Calculations on AsAuO$_4$ in C2/c with r2SCAN (remark: doubtful: two programs disagree under PBEsol) yield an enthalpy of formation of -0.83 eV atom⁻¹.
Calculations on C substituting for B (site 3 of 4) in FeCo2NiB4 in Pm (1 in 16) with r2SCAN yield a N(E) within ~0.4 eV of E$_F$ of 0.360 states/eV per atom.
Calculations on zinc at the aluminum position (Zn$_{Al}$) in AlV$_7$ in R$\bar{3}$m (1-in-4 replacement) with HSE06 yield a N(E) within ~0.4 eV of E$_F$ of 0.858 states/eV per atom.
With PET-OMAD-S (machine-learned potential), we obtain for MgRh2 in P63/mmc a Voigt–Reuss–Hill shear modulus of 53.15 GPa, a Young's modulus (Voigt–Reuss–Hill average) of 144.5 GPa, a C$_{11}$ of 280.4 GPa, a C$_{12}$ of 133.9 GPa, a C$_{13}$ of 108.6 GPa and a C$_{33}$ of 282.2 GPa.
Calculations on Cd$_6$SSe$_3$Te$_2$ in Pm with r2SCAN yield a lattice parameter a of 7.629 angstrom, a lattice constant b of 4.407 angstrom and a c of 10.80 angstrom.
Calculations on Ba$_5$GaZn$_4$ in P4/mmm with r²SCAN+SOC yield a N(E) within ~0.2 eV of E$_F$ of 0.703 states/eV per atom.
Calculations on Hg$_2$InRbTe$_4$ in I222 with HISS+SOC yield a calculated minimum direct band gap of 2.184 eV.
With HSE06, we obtain for the full-Heusler AlCo$_2$Mn(110) surface (film thickness 9.9 Å) a N(E) within ~0.2 eV of E$_F$ of 0.225 states/eV per atom, a spin polarization near the Fermi level of 28.21 % and a largest single-site spin moment (m$_{max}$) of 3.888 μ_B.
Calculations on a neutral scandium self-interstitial (Sc$_{i}$) in Cl$_{12}$NiSc$_7$ in R$\bar{3}$ (40-atom supercell) with r2SCAN yield a largest single-site spin moment (m$_{max}$) of 0.579 μ_B.
With HSE12s, we obtain for a two-dimensional (2D) nanosheet of lead cyanamide in Pnma (2-layer slab) a calculated minimum direct band gap of 2.965 eV.
With HSE06, we obtain for lead at the thallium position (PbTl) in thallium(I) bromide in P6$_3$/mmc (1-in-18 replacement) (remark: doubtful: it includes the strain energy of another functional's geometry) an energy of substitution of 1.46 eV.
With HSE06, we obtain for the Hf$_4$MgN$_5$(100) surface in I4/m (film thickness 10.6 Å) a calculated bandgap energy of 0.00 eV.
Calculations on a neutral P-on-Al antisite (site 1 of 6) in Al3NP2 in P3m1 (48-atom cell) with LAK (remark: doubtful) yield a total spin magnetic moment of the cell of 0.125 μ_B and a largest single-site spin moment (m$_{max}$) of 0.032 μ_B.
Calculations on the CScSnZr(11$\bar{2}$0) surface in P$\bar{6}$m2 (film thickness 6.7 Å) with LDA yield a N(E) within ~0.2 eV of E$_F$ of 0.631 states/eV per atom.
With LDA, we obtain for a two-dimensional (2D) nanosheet of InSe$_3$Y in P3m1 (3-layer slab) (remark: doubtful) an E$_{vac}$ − E$_F$ of 6.92 eV.
With r2SCAN, we obtain for a neutral lithium vacancy (VLi) in Ca$_2$LiO$_6$Ru in P2$_1$/c (40-atom supercell) an average outward relaxation of the first-neighbor shell around the defect of 0.082 angstrom and a largest host-atom relaxation distance of 0.104 angstrom.
Calculations on a neutral O vacancy (site 3 of 4) in HfW2TiO8 in Cmm2 (24-atom cell) with r2SCAN yield a N(E) within ~0.4 eV of E$_F$ of 0.278 states/eV per atom.
With BLYP, we obtain for a thin (110)-oriented layer of LaPt (t ≈ 13 Å, outermost La atoms replaced with Sc) a N(E) within ~0.2 eV of E$_F$ of 0.627 states/eV per atom.
Calculations on the (101) surface of Hf3Ru2Pd in P4/mmm (12.1 Å film) with r2SCAN yield a surface energy γ of 2.39 J m⁻².
Calculations on a neutral sulfur vacancy (VS) (site 2 of 4) in S$_7$Sc$_5$ in C2/m (Sc-rich case, periodic cell with 36 atoms) with PBEsol yield an E$_{form}$ of 0.41 eV.
With HSE06, we obtain for the FrLuS$_2$(11$\bar{2}$0) surface in P6$_3$/mmc (film thickness 9.9 Å) a calculated minimum direct band gap of 2.936 eV.
With MACE-MPA-0 (machine-learned potential), we obtain for iron at the molybdenum position (FeMo) in Al$_2$CMo$_3$ in P4$_1$32 (1-in-12 replacement) an energy of substitution of 0.18 eV.
With LDA, we obtain for germanium at the indium position (GeIn) in ordered CdIn$_{1.5}$Al$_{0.5}$O$_4$ in R$\bar{3}$m (1-in-6 replacement) (remark: doubtful: it includes the strain energy of another functional's geometry) an energy of substitution of 0.23 eV.
Calculations on Ba$_3$CdPb$_2$Sr$_2$Te$_8$ in C2/m with r2SCAN (remark: doubtful: the cell and its end members may not have kept one structure) yield an excess enthalpy over a mechanical mixture of P2/m SrBa$_2$PbTe$_4$ and P2/m SrCd$_2$PbTe$_4$ of 38.78 meV/atom.
With r2SCAN, we obtain for the Ir$_2$Si(100) surface in Pnma (film thickness 5.3 Å) an E$_{vac}$ − E$_F$ of 5.16 eV.
Calculations on a neutral nitrogen self-interstitial (N$_{i}$) in In$_3$N$_2$P in P1 (24-atom supercell) with rev-vdW-DF2 (remark: doubtful: the moment doesn't fit the electron count, so bands are partly filled on this k-mesh) yield a calculated E$_{LUMO}$ − E$_{HOMO}$ of 0.000 eV.
Calculations on neutral beryllium on the zinc site (BeZn) (site 3 of 6) in BePbS$_8$Zn$_6$ in Cm (supercell size: 32 atoms, reference: pure elements) with PBEsol yield an E$_{form}$ of -0.33 eV.
With HSE06+SOC, we obtain for a neutral I vacancy (5-fold site) in Li2MgI4 in Cmmm (42-atom cell) a calculated widest gap in the density of states around E$_F$ of 2.467 eV, a calculated E$_{LUMO}$ − E$_{HOMO}$ of 1.216 eV, a total spin magnetic moment of the cell of 0.998 μ_B, a largest single-site spin moment (m$_{max}$) of 0.087 μ_B and a magnitude of the largest atomic orbital magnetic moment of 0.001 μ_B.
With HSE06, we obtain for a thin (100)-oriented layer of N$_2$SrTi (~10 Å thick) a calculated bandgap energy of 2.43 eV.
With PBEsol, we obtain for a (110) film of MnAu2Zn (about 9 Å thick, with Ag for the outermost Au) a net magnetic moment μ of 1.03 Bohr magnetons per atom.
With r2SCAN, we obtain for lead at the germanium position (PbGe) in GeIr$_2$LaP in Cmme (1-in-6 replacement) an energy of substitution of 1.82 eV.
Calculations on the AgPS$_4$Zn(100) surface in I$\bar{4}$ (film thickness 11.3 Å) with PBEsol yield a VBM depth below vacuum of 6.07 eV.